Formula; Space group; Functional; Orientationally averaged effective hole mass (harmonic average) [mₑ]
MgCdZnMoO6; R3; r²SCAN; 2.017